Simulation summary

Cr2TiTe4 (C2/m) | r2SCAN+rVV10 | ρλ figure of merit along the worst transport axis 206 ×10⁻¹⁶ Ω m² | spin polarization of the current 100 %
La3Pd3Ga (C2/m) | r²SCAN | La 5d partial density of states at the Fermi level per eV per La atom 1.06 | La 4f partial density of states at the Fermi level per eV per La atom 0.11 | Pd 4d partial density of states at the Fermi level per eV per Pd atom 0.15 | Ga 4s partial density of states at the Fermi level per eV per Ga atom 0.054 | Ga 4p partial density of states at the Fermi level per eV per Ga atom 0.63